{"formula": "Na3CoPt2Sn3", "sg": "P-62m, no. 189", "xc": "r2SCAN+rVV10", "max. atomic moment [μ_B]": 1.49, "J_s [T]": 0.00, "modulus of the electron spin polarization P(E_F) [%]": 0.00, "magnetic energy difference ΔE = E_other − E_FM (lowest-energy other order) [meV per magnetic atom]": -122}
{"formula": "Sr18Ni9O35", "sg": "Immm", "xc": "r2SCAN", "remark": "the magnetic order is undecided", "max. atomic moment [μ_B]": 0.70, "J_s [T]": 0.04, "modulus of the electron spin polarization P(E_F) [%]": 6, "magnetic energy difference ΔE = E_other − E_FM (lowest-energy other order) [meV per magnetic atom]": 0.0}
{"formula": "Ca2Ru2O7", "sg": "Fd-3m, no. 227", "xc": "r2SCAN+U", "max. atomic moment [μ_B]": 1.56, "J_s [T]": 0.00, "magnetic energy difference ΔE = E_other − E_FM (lowest-energy other order) [meV per magnetic atom]": -62}
{"formula": "Ni2ThO4", "sg": "P4/nmm", "xc": "r2SCAN+U", "max. atomic moment [μ_B]": 1.66, "J_s [T]": 0.00, "magnetic energy difference ΔE = E_other − E_FM (lowest-energy other order) [meV per magnetic atom]": -54}
{"formula": "FeNi5Ga2", "sg": "P4/mmm, no. 123", "xc": "r2SCAN", "max. atomic moment [μ_B]": 2.84, "J_s [T]": 0.53, "modulus of the electron spin polarization P(E_F) [%]": 59, "magnetic energy difference ΔE = E_other − E_FM (lowest-energy other order) [meV per magnetic atom]": 17}
{"formula": "Y6NbO12", "sg": "R-3, no. 148", "xc": "r2SCAN", "max. atomic moment [μ_B]": 0.16, "J_s [T]": 0.05, "modulus of the electron spin polarization P(E_F) [%]": 100, "magnetic energy difference ΔE = E_other − E_FM (lowest-energy other order) [meV per magnetic atom]": 15}
{"formula": "MgMo2O5", "sg": "Cmcm", "xc": "r2SCAN+U", "max. atomic moment [μ_B]": 1.01, "J_s [T]": 0.00, "magnetic energy difference ΔE = E_other − E_FM (lowest-energy other order) [meV per magnetic atom]": -34}
{"formula": "CuMnVO4", "sg": "P-1, no. 2", "xc": "r2SCAN+U", "max. atomic moment [μ_B]": 4.15, "J_s [T]": 0.00, "magnetic energy difference ΔE = E_other − E_FM (lowest-energy other order) [meV per magnetic atom]": -65.2}
{"formula": "LiY4AlSi2", "sg": "C2/m, no. 12", "xc": "r2SCAN", "max. atomic moment [μ_B]": 0.05, "J_s [T]": 0.00, "modulus of the electron spin polarization P(E_F) [%]": 0.00, "magnetic energy difference ΔE = E_other − E_FM (lowest-energy other order) [meV per magnetic atom]": -13}
{"formula": "Mn3Si2O(PO4)6", "sg": "R-3", "xc": "r2SCAN+U", "max. atomic moment [μ_B]": 2.55, "J_s [T]": 0.00, "magnetic energy difference ΔE = E_other − E_FM (lowest-energy other order) [meV per magnetic atom]": -7}
{"formula": "Ni2Pt", "sg": "I4/mmm, no. 139", "xc": "r2SCAN", "max. atomic moment [μ_B]": 0.87, "J_s [T]": 0.58, "modulus of the electron spin polarization P(E_F) [%]": 66, "magnetic energy difference ΔE = E_other − E_FM (lowest-energy other order) [meV per magnetic atom]": 10}
{"formula": "AlCrS3", "sg": "Cmc21, no. 36", "xc": "r2SCAN+rVV10", "max. atomic moment [μ_B]": 2.76, "J_s [T]": 0.36, "magnetic energy difference ΔE = E_other − E_FM (lowest-energy other order) [meV per magnetic atom]": 1}
{"formula": "SnIrO4", "sg": "Cmmm", "xc": "r2SCAN", "max. atomic moment [μ_B]": 0.42, "J_s [T]": 0.00, "modulus of the electron spin polarization P(E_F) [%]": 0.00, "magnetic energy difference ΔE = E_other − E_FM (lowest-energy other order) [meV per magnetic atom]": -6}
{"formula": "Mn3CoSi6", "sg": "P-4c2, no. 116", "xc": "r2SCAN", "max. atomic moment [μ_B]": 1.05, "J_s [T]": 0.19, "modulus of the electron spin polarization P(E_F) [%]": 100, "magnetic energy difference ΔE = E_other − E_FM (lowest-energy other order) [meV per magnetic atom]": 5}
{"formula": "Ni8Pt8B", "sg": "I4/mmm", "xc": "r2SCAN", "max. atomic moment [μ_B]": 0.98, "J_s [T]": 0.45, "modulus of the electron spin polarization P(E_F) [%]": 55, "magnetic energy difference ΔE = E_other − E_FM (lowest-energy other order) [meV per magnetic atom]": 38}
{"formula": "KCo3O6", "sg": "Pmm2, no. 25", "xc": "r2SCAN", "max. atomic moment [μ_B]": 0.78, "J_s [T]": 0.00, "magnetic energy difference ΔE = E_other − E_FM (lowest-energy other order) [meV per magnetic atom]": -10}
{"formula": "RbBa3Ir6O19", "sg": "R3, no. 146", "xc": "r2SCAN", "max. atomic moment [μ_B]": 0.40, "J_s [T]": 0.00, "modulus of the electron spin polarization P(E_F) [%]": 0.00, "magnetic energy difference ΔE = E_other − E_FM (lowest-energy other order) [meV per magnetic atom]": -9}
{"formula": "La5Si4", "sg": "P6/mmm", "xc": "r2SCAN", "max. atomic moment [μ_B]": 0.12, "J_s [T]": 0.04, "modulus of the electron spin polarization P(E_F) [%]": 8}
{"formula": "Mn2Si", "sg": "P63/mmc, no. 194", "xc": "r2SCAN", "max. atomic moment [μ_B]": 3.23, "J_s [T]": 1.86, "modulus of the electron spin polarization P(E_F) [%]": 34, "magnetic energy difference ΔE = E_other − E_FM (lowest-energy other order) [meV per magnetic atom]": 35.9}
{"formula": "Ca16AuTi15O46(O2)", "sg": "P1, no. 1", "xc": "r2SCANh", "remark": "the magnetic order is undecided", "max. atomic moment [μ_B]": 0.48, "J_s [T]": 0.01}
{"formula": "FeGaV2O8", "sg": "C2/m, no. 12", "xc": "r2SCAN+U", "max. atomic moment [μ_B]": 4.01, "J_s [T]": 0.00, "magnetic energy difference ΔE = E_other − E_FM (lowest-energy other order) [meV per magnetic atom]": -5}
{"formula": "Ba6La3Cu6Ta3O25", "sg": "Cmmm, no. 65", "xc": "r2SCAN", "max. atomic moment [μ_B]": 0.51, "J_s [T]": 0.00, "modulus of the electron spin polarization P(E_F) [%]": 0.00, "magnetic energy difference ΔE = E_other − E_FM (lowest-energy other order) [meV per magnetic atom]": -15}
{"formula": "GdMg11FeSi11O36", "sg": "P1, no. 1", "xc": "r2SCAN", "remark": "the magnetic order is undecided", "max. atomic moment [μ_B]": 6.83, "J_s [T]": 0.04, "magnetic energy difference ΔE = E_other − E_FM (lowest-energy other order) [meV per magnetic atom]": -1}
{"formula": "Li3EuNb20O31N", "sg": "P1, no. 1", "xc": "r2SCAN", "remark": "the magnetic order is undecided", "max. atomic moment [μ_B]": 6.56, "J_s [T]": 0.08, "magnetic energy difference ΔE = E_other − E_FM (lowest-energy other order) [meV per magnetic atom]": -4}